La2BiAs (space group P4/mmm) was studied in r2SCAN+D4, where its mean density of states in a window of roughly ±0.2 eV centred on E_F equals 0.058 states/eV per atom.

Within r²SCAN, MgMn2NP (space group Cmcm) is found to have a mean density of states in a window of roughly ±0.2 eV centred on E_F of 0.763 states/eV per atom.

FeCo2PdN (space group P4/mmm) was studied in r²SCAN, where its mean density of states in a window of roughly ±0.2 eV centred on E_F equals 0.578 states/eV per atom, its spin polarization near the Fermi level equals -75.69 % and its largest single-site spin moment (m_max) equals 3.025 μ_B.

Within PBEsol, Fe3Al (space group I4/mmm) (biaxial ε_∥ = -2%, (001) plane) is found to have a mean density of states in a window of roughly ±0.2 eV centred on E_F of 0.989 states/eV per atom, a spin polarization near the Fermi level of -41.27 %, a largest single-site spin moment (m_max) of 2.290 μ_B, an E_strained − E_unstrained of 3.100 meV atom⁻¹ and a ⟨σ_∥⟩ (tension positive) of -1.166 GPa. When unstrained Fe3Al (phase not stated) is measured, the ordered moment is 1.46 μB (for Fe, Fe_A site, simple-cubic sublattice, neutron diffraction).

Within OFR2, WIr5 (space group Amm2) (biaxial ε_∥ = +1.2%, (100) plane) is found to have a mean density of states in a window of roughly ±0.2 eV centred on E_F of 0.804 states/eV per atom.

Within r2SCAN+D4, KGaOS (space group Pmm2) (at the lattice parameters of KGaOSe) is found to have a mean density of states in a window of roughly ±0.2 eV centred on E_F of 0.079 states/eV per atom.

Mg2YWO6 (space group R3) was studied in PBEsol, where its mean density of states in a window of roughly ±0.2 eV centred on E_F equals 0.729 states/eV per atom.

Within r²SCAN, Pd6AuLi (space group P4/mmm) is found to have a mean density of states in a window of roughly ±0.2 eV centred on E_F of 0.964 states/eV per atom, a Hill-averaged shear modulus G_H of 45.07 GPa, a modulus of elasticity (Hill average) of 123.2 GPa, an elastic tensor component C11 of 190.0 GPa, an elastic tensor component C12 of 139.3 GPa and an elastic tensor component C13 of 135.4 GPa.

BiNiO3 (space group Pm-3m) was studied in WC, where its mean density of states in a window of roughly ±0.2 eV centred on E_F equals 0.339 states/eV per atom and its energy relative to the R-3c phase equals 81.39 meV atom⁻¹.

Ti2ZrSe2Te4 (space group P3m1) (biaxial ε_∥ = +0.8%, (0001) plane) was studied in PBEsol, where its mean density of states in a window of roughly ±0.2 eV centred on E_F equals 0.693 states/eV per atom.

C54 TiGe2 (space group Fddd) (under uniaxial strain of +3% in the [100] direction) was studied in PBEsol, where its mean density of states in a window of roughly ±0.2 eV centred on E_F equals 0.354 states/eV per atom, its E_strained − E_unstrained equals 8.762 meV atom⁻¹ and its uniaxial stress (tension positive) equals 6.023 GPa.

CoAgSb6 (space group R-3) was studied in HSE06, where its mean density of states in a window of roughly ±0.2 eV centred on E_F equals 0.431 states/eV per atom.